{"formula": "orthorhombic RbMgAlF6", "sg": "Imma", "xc": "r2SCAN", "distance to the next valence band [eV]": 0.00}